Computed values

At the ωB97X-D3(BJ) level, the gas-phase oxidative addition Rh(EtCp) + HBr → RhH(EtCp)Br shows an internuclear distance R(Br-H) of the ruptured bond in the reaction product of 2.76 angstrom, a MBO of the broken Br–H bond in the product of 0.03, a new Rh–Br bond length in the product of 2.38 angstrom, a Mayer bond order of the new Rh-Br bond in the product of 0.87, a new Rh–H bond length in the product of 1.56 angstrom and a Mayer bond order of the new Rh-H bond in the product of 0.90. At the transition-state theory on ωB97M-V//r2SCAN+rVV10 level, the reaction Ga(CH3)3(g) + H* → Ga(CH3)2* + CH4(g) (exchange with a surface group; the two bonds swap partners) at a surface Ge atom on H-covered Ge(110) (1.36 nm² cell) (remark: not checked against measurements) shows a log10 of the gas-surface reaction rate in s⁻¹ per free site at a reactant gas pressure of 1 Torr and 300 °C of -8.9, a log10 of the gas-surface reaction rate in s⁻¹ per free site at a reactant gas pressure of 1 Torr and 400 °C of -7.6, a log10 of the gas-surface reaction rate in s⁻¹ per free site at a reactant gas pressure of 1 Torr and 500 °C of -6.6, a log10 k (s⁻¹) for barrier crossing from the adsorbed state, 300 °C of -0.1, a log10 k (s⁻¹) for barrier crossing from the adsorbed state, 400 °C of 1.6 and a log10 k (s⁻¹) for barrier crossing from the adsorbed state, 500 °C of 3.0. At the hybrid DFT (HSE06) level, Al-site Ce (Ce_Al) in Al7GaN8 (Cm) (an ordered alloy, on the 4b site with 4 N neighbours at a mean 1.89 Å, with the pure elements as reservoirs) (remark: a hybrid suits this metal reservoir poorly; not checked against measurements) shows an E_form (EF at midgap) of 2.15 eV, a preferred defect charge q with the electron chemical potential at mid-gap of 0.00 e, a formation energy (charge +1, Fermi level at VBM) of -0.41 eV and a formation energy (charge 0, Fermi level at VBM) of 2.15 eV. According to DFT (r2SCAN), an extra Zr atom in amorphous Ta50N32O18 (relaxed from the largest voids, mean over sites) (remark: not checked against measurements; a learned potential made the glass; an estimate, as the glass settled further at some sites) has a dissolution energy relative to bulk Zr of -1.39 eV. At the r2SCAN+rVV10 level, the Pt(111)/w-Al0.67Sc0.33N(0001)/Pt(111) capacitor in short circuit (8 cation planes thick, ordered alloy with zigzag chains of the rarer cation, fcc Pt strained to fit the film, abrupt single-domain model, with Sc in place of all the outermost cations at its top interface, polarized away from the top interface) (remark: not checked against measurements) shows a mid-film out-of-plane polarization as a fraction of the bulk value of 98 %. According to HSE06 on r2SCAN geometries, a Zn atom (bonded to 4 O; 2.55 Å from the defect) at interstitial H (charge -1; as a hydroxyl; nearest metals Zn at 2.5 Å, In at 2.5 Å, Zn at 2.5 Å, Zn at 2.6 Å and In at 2.7 Å) in amorphous In-Ga-Zn oxide (In:Ga:Zn = 2:1:3) (remark: such values missed their lab check; a learned potential made the glass; it may ionize in a larger cell; metals trap two of the electrons, and in HSE06 such forms are almost never as stable as charge +1) has a ⁶⁷Zn C_Q of 16.3 MHz. According to DFT (r2SCAN), vacancy-assisted vanadium migration in molybdenum monocarbide (P-6m2) (on Mo's site, paired with a vacancy of Mo) (remark: not checked against measurements; activation energies built on it missed their lab check) has a barrier to migration parallel to the (001) plane of 2.85 eV, an upper-bound activation energy for migration in three dimensions of 3.33 eV and a peak energy of the highest impurity–vacancy exchange step, measured from the most strongly bound impurity–vacancy pair of 2.26 eV. According to hybrid DFT (HSE06), a Ga atom (bonded to 3 N at 1.98 to 2.00 Å; 0.0 Å from the defect's centre; 0.8 Å into the GaN from the interface at the Ga face (0001) of GaN) at a Ga dangling bond (backed by three N) (charge 0; spin moment 1 μB; 0.8 Å into the GaN from the interface at the Ga face (0001) of GaN) in a stack of GaN(0001) with an overlayer of Al2SiO5 (remark: one small model of the interface) has a q_IAO(Ga) in the ground state of 0.60 e. At the DD-RSH-CAM level, Al-site Cr (Cr_Al) in Al2AsSb (P-4m2) (an ordered alloy) (remark: this method missed its lab check on levels) shows an E_ZPL (hole capture, initial charge -1) of 0.74 eV, a Franck-Condon shift dFC for capture of a hole by a center of charge -1 of 0.19 eV, an average vibrational quantum for hole capture by a center of charge -1 of 29 meV, a lower bound to the Huang-Rhys S factor for hole capture at a centre in charge state -1 of 6.7, a ΔEb (classical, nonradiative hole capture, q = -1) of 0.39 eV and a vertical emission energy for radiative hole capture by the -1 state of 0.54 eV. According to r2SCAN on r2SCAN+rVV10 geometries, a C atom (in C12H10Co2O6; bonded to O, C and 2 Co) of reacted dicobalt hexacarbonyl tert-butylacetylene (rearranged) on pristine AlN (10-10) facet (coverage 0.59 per nm²) (remark: other products may be lower) has a Q_Bader of C (ground state) of 0.43 e. At the r2SCAN+rVV10 level, a parallel bilayer of GaSe with its upper layer shifted 1/6 of the cell's long diagonal from AbbA AbbA stacking (under a vertical pressure of 1 GPa, sites lettered from the bottom, anions in capitals, AbbA BccB is at 1/3) (remark: not checked against measurements) shows a ΔE/ΔH relative to the AbbA BccB stacking of 69.02 meV per unit cell, a distance from the top atomic plane of the lower layer to the bottom atomic plane of the upper layer of 3.476 angstrom and an electrostatic potential difference (vacuum above minus vacuum below) of -4.6 mV. According to DFT (r2SCAN), Ag at the Σ5 (210)[001] symmetric tilt grain boundary in bcc W (substituting for W 0.3 Å from the boundary plane, one solute atom per 0.90 nm²) (remark: this method missed its lab check) has an E_seg vs. substitutional solute in bulk W (E_seg < 0: segregation favored) of -1.11 eV. At the harmonic transition-state theory on RPBE//rev-vdW-DF2 level, the reaction Ru(dmpd)2* → Ru(CH3C(CH)CHC(CH2)CH3)(dmpd)* + H* on Ru(0001) (dmpd: 2,4-dimethylpentadienyl) (remark: the reactant is unbound in this method, so this means little) shows a log10 of the rate constant of the forward reaction in s⁻¹ at 200 °C of 10.8, a log10 of the rate constant of the forward reaction in s⁻¹ at 300 °C of 11.2 and a log10 of the rate constant of the forward reaction in s⁻¹ at 400 °C of 11.6. At the hybrid DFT (HSE06) level, the C-H pair (C_O–H_i) in β-gallium oxide (on the O site with 3 Ga neighbours at a mean 1.91 Å, net spin 0 μB at charge +3 and 1 μB at charge +2, in a metastable form at charge +3) (remark: it has rearranged away from the named sites; one charge is never the lowest (negative U); such energies were too low in their lab check) shows an Eem^vert (e⁻ capture, initial q = +3) of 0.69 eV and a vertical electron photoionization energy of the defect in charge state +2 of 3.91 eV. At the r2SCAN+rVV10 level, the band of the symmetric Ru-C stretch of CH bonded to two C and Ru (one mode per cell) at the reacting site before the step O-Ru(C5H5)* + H2O → O-Ru(OH)* + CpH (earlier: RuCp2 binds at O-H and loses Cp as CpH) on OH-terminated α-cristobalite SiO2(101) with 4.9 single Si-OH groups per nm² (1.6 nm² cell) (remark: such values missed their lab check in r2SCAN+rVV10; less sure, as it couples to atoms that were held) shows a wave number (harmonic) of 433 cm^-1 and a harmonic band position after H → D exchange of 408 cm^-1. At the RPBE//rev-vdW-DF2 level, the surface reaction CHCNH2_ads → CHCNH_ads + H_ads on CoSi2(110), Co/Si termination (remark: not checked against measurements) shows a reaction energy relative to isolated adsorbed species, without coadsorbate interactions of 0.51 eV. According to rev-vdW-DF2, an overlayer of OH on Al-terminated NiAl(100) (1.0 nm² cell) has a Φ at 1.0 adsorbates per nm² of 4.05 eV, an average QTAIM (Bader) charge per adsorbate at 1.0 nm⁻² of -0.96 e, a Φ at 4.0 adsorbates per nm² of 3.50 eV, an average QTAIM (Bader) charge per adsorbate at 4.0 nm⁻² of -0.93 e, a Φ at 6.0 adsorbates per nm² of 3.06 eV and an average QTAIM (Bader) charge per adsorbate at 6.0 nm⁻² of -0.92 e. According to hybrid DFT (HSE06), B on Si's site next to interstitial C in diamond cubic Si (Fd-3m) (net spin 0 μB at charge +1 and 1 μB at charge 0) (remark: such values missed their lab check) has a structural relaxation energy of the q = +1 state from the atomic positions of the q = 0 state of 0.16 eV. At the BEEF-vdW + harmonic transition-state theory on rescaled rev-vdW-DF2 geometries and vibrations level, inward diffusion of N at the Al-terminated γ-TiAl(110) surface (indices of the four-atom cell, 1.5 N atoms/nm², from its most stable site up to 2.15 Å deep to that 2.15 to 5 Å deep) (remark: not checked against measurements) shows a log₁₀[k(200 °C)/s⁻¹] of -11.7, a log₁₀[k(300 °C)/s⁻¹] of -7.3 and a log₁₀[k(400 °C)/s⁻¹] of -4.3. At the PBEsol ΔSCF on r2SCAN+rVV10 geometries level, a surface Hf atom (bonded to 6 O, and to O of the adsorbate; 1.8 Å below the adsorbate-free surface's top heavy atom) beside intact adsorbed tBuOH on surface-hydroxylated m-HfO2(-111) (2.3 OH_t and 2.3 OH_br per nm²) (coverage 0.76 per nm²) (remark: its lab check passed, but had no case like this; less sure for a transition metal in a compound) shows a ΔBE(Hf 4f7/2) vs. the substrate peak of 0.23 eV. According to r2SCAN+rVV10, Br/m-ZrO2(-111) (bare surface) (coverage 0.75 per nm²) has an E_def(surface) of 0.35 eV, an E_int between the deformed adsorbate and surface of -1.66 eV, a nonlocal vdW term of the adsorption energy of -0.20 eV, a change in zero-point energy upon adsorption of 0.02 eV and an ω_max of the adsorbate (harmonic) of 138 cm^-1. At the hybrid DFT (HSE06) level, F on O's site in amorphous InGaZnO4 (cooled at 3 K/ps) (at an O site originally bonded to In at 2.06 Å, In at 2.09 Å, In at 2.10 Å) (remark: a learned potential made the glass; not checked against measurements; one site in one model) shows a Fermi level, counted upwards from the conduction band minimum, at which the ion takes two electrons and parts into a neutral O vacancy and a distant ion (charge +1) of 0.44 eV. At the HISS level, an interstitial O atom close to the interface between SiO2 and 4H-SiC(11-20) (1.7 Å into the 4H-SiC from interface 2, bonded to 3 Si at charge +2, bonded to 1 C + 1 Si at charge -2) (remark: one site in one model; a metastable level in HSE06; includes a wider rearrangement of the stack; the defect moves or rebonds away from this site; not converged with the cell's size; the same calculation in HSE06 missed its lab check) shows an ε(+2/+1) − E_VBM, 4H-SiC of 1.70 eV. According to LAK with a full core hole on r2SCAN geometries, the O atom (of those within 4 Å) whose 1s level changes most at an O vacancy (charge 0) in In-Ga-Zn oxide (amorphous, 1:3:2 metal atomic ratio) (remark: such values missed their lab check; a learned potential made the glass; some sites include a lasting rearrangement of the glass) has an arithmetic mean of the oxygen K-edge onsets of 32 sites (defined at 0.25 Mb, 1 eV spectral broadening, energy axis calibrated with the measured ZnO peak) of 532.18 eV, a lowest site-resolved O K-edge NEXAFS onset (32 sites, threshold of 0.25 Mb, spectra broadened by 1 eV and calibrated to the experimental peak of ZnO) of 531.41 eV, a 32-site maximum of the O K-shell photoabsorption threshold Eth (0.25 Mb crossing, 1 eV smearing, calibrated to the experimental ZnO peak position) of 532.90 eV, a standard deviation (1σ) of the O K-edge absorption onset over 32 sites of 0.38 eV, a mean O K-edge onset energy of the 10 sites coordinated by 2 Ga and 1 Zn (at a cross section of 0.25 Mb, 1 eV broadening, aligned to the experimental ZnO peak) of 532.27 eV and a mean O K-edge onset energy of the 5 sites coordinated by 1 Ga and 3 Zn (at a cross section of 0.25 Mb, 1 eV broadening, aligned to the experimental ZnO peak) of 532.02 eV. According to PBE0-D3(BJ) on r2SCAN+rVV10 geometries, the reaction Sr-O + H2 → Sr-H + H-O of one molecule with one Sr-O bond in amorphous SrTiO3 (at one 2.48 Å bond picked as typical, with the attacked Sr bonded to 6 O, and the leaving O to 1 Ti and 3 Sr at angles of 99°, 110° and 149° to the bond) (remark: barely checked against measurements; a learned potential made the glass; other bonds change too; probably about 0.2 eV too low, to judge by coupled cluster on molecules; the search is unsure in glasses with a metal; reducing the cations instead may be far more favourable; the attacked bond doesn't fully break) has a saddle-point energy (isolated molecule + pristine glass taken as zero) of 1.79 eV and an activation energy relative to the molecule's lowest-energy state next to the bond of 1.31 eV. According to DFT (LDA), tetragonal (P42/nmc) HfO2 with Mg on 6.25% of the cation sites and Nb on 12.5% of the cation sites (stress-free, one quasi-random Hf26Nb4Mg2O64 cell) (remark: the same calculation in r2SCAN+rVV10 missed its lab check; the tetragonal cell is distorted, and is tetragonal only on average) has a relative energy with respect to the ferroelectric Pca2_1 phase of 46.9 meV per formula unit. At the r2SCAN+rVV10 level, the ligand transfer F* + Zn(CH3)2 → CH3* + ZnF(CH3), which hands CH3 to a top La atom (originally bonded to 9 F) on LaF3(0001) (1.33 nm² cell) (remark: the ligand ends on another atom) shows a ZPE(separated products) − ZPE(separated reactants) of -0.02 eV. At the RPBE level, molybdenum at the coincidence-lattice interface between the (001) faces of W and TiN (one solute atom per 0.80 nm², matched at 8:9 surface cells, rotated by 45°, TiN strained by -0.2% and -0.2%) (remark: the same calculation in r2SCAN missed its lab check; an idealized interface, with no sites tried inside the TiN) shows a Rice-Wang ΔW_sep per solute, solute retained on the cleaved TiN surface (< 0 embrittling) of 4.45 eV. According to DFT (r2SCAN), an O atom (bonded to 2 In, 1 Ga and 1 Zn; 3.10 Å from the defect) at an O vacancy holding one H (charge +1; as H on metal; the missing O was bonded to 2 In and 2 Ga; nearest metals Ga at 1.9 Å, In at 2.3 Å, Ga at 2.5 Å, In at 2.8 Å and Ga at 3.6 Å) in In-Ga-Zn oxide (amorphous, 2:3:1 metal atomic ratio) (remark: such values missed their lab check; a learned potential made the glass) has a ¹⁷O C_Q of -2.29 MHz and a quadrupole asymmetry parameter η of 0.85. According to hybrid DFT (HSE06), an O vacancy with added 2 F near the interface of orthorhombic Hf0.5Zr0.5O2(100) on amorphous SiO2 (0.7 Å into the orthorhombic Hf0.5Zr0.5O2 from interface 1) (remark: one site in one model; a lower state of another sort isn't counted; not checked against measurements) has a binding energy (positive if bound) relative to 2 separate atoms of interstitial F 3.5 Å into the orthorhombic Hf0.5Zr0.5O2 (Fermi level at the VBM of orthorhombic Hf0.5Zr0.5O2) of 3.09 eV and a binding energy (positive if bound) relative to 2 separate atoms of interstitial F 3.5 Å into the orthorhombic Hf0.5Zr0.5O2 (Fermi level at mid-gap of orthorhombic Hf0.5Zr0.5O2) of 3.09 eV. According to DFT (r2SCAN), vacancy-assisted vanadium migration in dinickel silicide (Pnma) (on Ni's site, paired with a vacancy of Ni, axes b < a < c) has a QTAIM charge of V in the ground-state configuration of 1.07 e, a local magnetic moment on V in the most stable configuration of 1.50 Bohr magnetons, a relaxation volume Ω_rel of the lowest-energy state of -0.1 Å3, a shortest V–Si interatomic distance in the most stable configuration of 2.47 angstrom and a shortest V–Ni interatomic distance in the most stable configuration of 2.57 angstrom. According to ωB97X-D3(BJ), the homogeneous gas-phase protolytic reaction between SiHCl3 and CH3C(O)OH producing SiHCl2OC(CH3)(O) and HCl has a length of the newly formed Si–O bond in the first product of 1.67 angstrom, a MBO(Si–O) for the new bond in the first product of 1.14, a Hirshfeld partial charge on the Si atom of the first product of 0.41 e, a length of the newly formed H–Cl bond in the second product of 1.28 angstrom and a Mayer bond order of the new H-Cl bond in the second product of 0.99.